Calculated properties

1. AuPtTh (space group #187): r²SCAN volumetric mass density 15.49 g/cm³, energy above the convex hull of competing phases 140 meV atom⁻¹, cohesive energy 5.94 eV per atom, DOS at EF 0.84 per eV per atom
2. AlTi₅Sb₂ (space group #140): r²SCAN volumetric mass density 5.95 g/cm³, energy above the convex hull of competing phases -33 meV atom⁻¹, cohesive energy 4.58 eV per atom, DOS at EF 0.69 per eV per atom
3. Ni₂K₃P₂ (space group #12): GGA-PBEsol volumetric mass density 3.02 g/cm³, DOS at EF 0.50 per eV per atom
4. half-Heusler BiPdDy: r²SCAN volumetric mass density 10.69 g/cm³, energy above the convex hull of competing phases -148 meV atom⁻¹
5. CuBaGe (space group #187): r²SCAN volumetric mass density 5.83 g/cm³, energy above the convex hull of competing phases 67 meV atom⁻¹, cohesive energy 3.68 eV per atom, DOS at EF 0.70 per eV per atom
6. LiIr(SO4)2 (space group C2/m): r²SCAN volumetric mass density 4.86 g/cm³, energy above the convex hull of competing phases 6 meV atom⁻¹, cohesive energy 4.49 eV per atom
7. SnKP (space group #156): r²SCAN volumetric mass density 3.50 g/cm³, energy above the convex hull of competing phases 12 meV atom⁻¹, cohesive energy 2.94 eV per atom
8. Sn₂Mg₂Sr (space group #139): r²SCAN volumetric mass density 4.41 g/cm³, energy above the convex hull of competing phases -6 meV atom⁻¹, cohesive energy 2.85 eV per atom, DOS at EF 0.25 per eV per atom
9. Tl2Zr(PO4)2 (space group P-3): r²SCAN volumetric mass density 5.19 g/cm³, energy above the convex hull of competing phases 16 meV atom⁻¹, cohesive energy 5.49 eV per atom
10. Y₂SeS₂ (space group #71): r²SCAN volumetric mass density 3.85 g/cm³, energy above the convex hull of competing phases -1 meV atom⁻¹, cohesive energy 5.67 eV per atom
11. Ag₂Tl₃SbTe₄ (space group #12): r2SCAN+rVV10 volumetric mass density 7.94 g/cm³, energy above the convex hull of competing phases 21 meV atom⁻¹, cohesive energy 2.84 eV per atom
12. CdIn2Se4 (space group P-42m): r2SCAN+rVV10 volumetric mass density 5.46 g/cm³, energy above the convex hull of competing phases -21 meV atom⁻¹, cohesive energy 3.20 eV per atom [experiment: density = 5.54 g/cm³ (tetragonal pseudocubic)]
13. CuCdSb (space group F-43m): r²SCAN volumetric mass density 7.87 g/cm³, energy above the convex hull of competing phases 37 meV atom⁻¹, cohesive energy 2.54 eV per atom, DOS at EF 0.28 per eV per atom
14. indium triphosphide (space group #166): r²SCAN volumetric mass density 4.23 g/cm³, cohesive energy 3.28 eV per atom, DOS at EF 0.11 per eV per atom
15. AlMg₃Sr₂ (space group #194): r²SCAN volumetric mass density 2.64 g/cm³, energy above the convex hull of competing phases 9 meV atom⁻¹, cohesive energy 2.20 eV per atom, DOS at EF 0.45 per eV per atom
16. Au₄Ba₅Te₃ (space group #164): r2SCAN+rVV10 volumetric mass density 7.30 g/cm³, energy above the convex hull of competing phases 19 meV atom⁻¹, cohesive energy 4.25 eV per atom, DOS at EF 0.11 per eV per atom
17. NaCu2Se2 (space group C2/m): r2SCAN+rVV10 volumetric mass density 4.92 g/cm³, cohesive energy 3.45 eV per atom, DOS at EF 0.33 per eV per atom
18. MoRb₂Se₄ (space group #62): r2SCAN+rVV10 volumetric mass density 4.17 g/cm³, energy above the convex hull of competing phases 12 meV atom⁻¹, cohesive energy 3.61 eV per atom
19. Ga₃MoGe (space group #166): r²SCAN volumetric mass density 6.39 g/cm³, cohesive energy 3.68 eV per atom, DOS at EF 0.415 per eV per atom
20. MoNaCsSe₄ (space group #82): r2SCAN+rVV10 volumetric mass density 4.06 g/cm³, cohesive energy 3.54 eV per atom
21. LuCoNi3P2 (space group Pmn21): r²SCAN volumetric mass density 9.02 g/cm³, energy above the convex hull of competing phases 27 meV atom⁻¹, cohesive energy 5.07 eV per atom, DOS at EF 0.50 per eV per atom
22. SnCl₃ (space group #148): r²SCAN volumetric mass density 3.01 g/cm³, energy above the convex hull of competing phases 42 meV atom⁻¹, cohesive energy 2.88 eV per atom
23. ReHfSi (space group #189): r²SCAN volumetric mass density 13.89 g/cm³, energy above the convex hull of competing phases -226 meV atom⁻¹, cohesive energy 7.03 eV per atom, DOS at EF 0.22 per eV per atom
24. BiAg₂NaO₄ (space group #13): r²SCAN volumetric mass density 7.53 g/cm³, energy above the convex hull of competing phases 14 meV atom⁻¹, cohesive energy 3.40 eV per atom
25. PdKRbO₂ (space group #44): r²SCAN volumetric mass density 5.12 g/cm³, energy above the convex hull of competing phases 8 meV atom⁻¹, cohesive energy 3.42 eV per atom
26. LaAgOTe (space group #129): GGA-PBE volumetric mass density 7.17 g/cm³, energy above the convex hull of competing phases -8 meV atom⁻¹, cohesive energy 4.98 eV per atom
27. TaTe₄I (space group #2): r2SCAN+D4 volumetric mass density 6.80 g/cm³, energy above the convex hull of competing phases -6 meV atom⁻¹
28. SnMg₃ (space group #194): r²SCAN volumetric mass density 3.59 g/cm³, energy above the convex hull of competing phases 83 meV atom⁻¹, cohesive energy 2.21 eV per atom, DOS at EF 0.45 per eV per atom
29. Mg₂Ca₅F₁₂ (space group #2): r²SCAN volumetric mass density 2.79 g/cm³, energy above the convex hull of competing phases 131 meV atom⁻¹, cohesive energy 5.11 eV per atom
30. NaAsS2 (space group P21): r²SCAN volumetric mass density 2.84 g/cm³, energy above the convex hull of competing phases 7 meV atom⁻¹, cohesive energy 3.17 eV per atom [experiment: NaAsS2 (monoclinic, P21/c): density = 2.86 g/cm³ (directly measured density)]
31. Ba4HgCdAs4 (space group Cm): r²SCAN volumetric mass density 5.87 g/cm³, energy above the convex hull of competing phases 0 meV atom⁻¹, cohesive energy 3.24 eV per atom
32. In₂Mg₂Li (space group #63), no spin: r²SCAN volumetric mass density 4.40 g/cm³, cohesive energy 2.17 eV per atom, DOS at EF 0.267 per eV per atom